Calculated properties

YLa$_5$As$_6$ (C2/m) | SevenNet-0 (machine-learned potential) | heat of formation -1.6 eV atom⁻¹
Ti3NbCo2 (P4/mmm) | PET-OMat-S (machine-learned potential) | V/N 15 A^3/atom
FeSeO4 (Cmcm) | HISS (remark: not the ground state; doubtful: it relaxed to a cell whose proportions differ from the given one's by over 8%) | calculated E$_{gap}$ 0.7 eV
Au$_3$PSe$_4$ (I$\bar{4}$2m) | DFT-r2SCAN (remark: without LO-TO splitting) | top zone-centre optical mode 326 cm^-1
Zn$_6$Mn (Cmmm) | MACE-MPA-0 (machine-learned potential) | V/N 16 A^3/atom
CoPtFeMn (Imm2) | DFT (LDA) | magnetic moment 0.0 Bohr magnetons per atom
Mg$_2$TeO$_5$ (C2/c) | DFT-PBEsol (remark: doubtful) | hole conductivity effective mass (directional harmonic mean) 3.087 m0
CaCu2Se2 (P-3m1), on the lattice of CaCu2S2 | HSE12s | calculated E$_{gap}$ 2.6 eV
Zn$_6$NiMn (I4/mmm), at 12 GPa | DFT-r2SCAN | V/N 12 A^3/atom
HfN (P63/mmc), -2.25% uniaxial strain along [0001], other dimensions held | DFT-PBEsol | N(E) within ~0.2 eV of E$_F$ 0.234 states/eV per atom | strain energy 11.54 meV atom⁻¹ | stress along the uniaxial loading direction (positive for tension) -14.05 GPa
SnLi$_2$Te$_3$ (Cc) | DFT-r2SCAN | CBM effective mass 0.59 m0
W$_2$NbGe$_2$Si$_4$ (Fmm2) | DFT-r2SCAN | heat of formation -0.2 eV atom⁻¹
Li$_2$Ge$_2$S$_3$ (C2/m) | PET-MAD-S 1.6 (machine-learned potential) (remark: without LO-TO splitting) | top zone-centre optical mode 443 cm^-1
Pd2AuGa (P42/mmc) | DFT-PBEsol | V/N 15 A^3/atom
In$_4$HgPd (Fd$\bar{3}$m) | PET-MAD-S 1.6 (machine-learned potential) | polycrystalline transverse sound velocity 1.399 km/s | Debye temperature from elastic constants 162.7 K
GdMn2Si2 (I4/mmm), +1.6% biaxial strain in the (001) plane, other dimensions held | DFT-r2SCAN (remark: doubtful: the cells may be in different spin or electronic states, so their differences needn't come from the stated change) | magnetic moment 2.7 Bohr magnetons per atom; vs measured: unstrained GdMn2Si2 (ThCr2Si2 type, I4/mmm): saturation moment per atom 0.874 μB (powder, 4.2 K, at 20 kOe, Faraday method)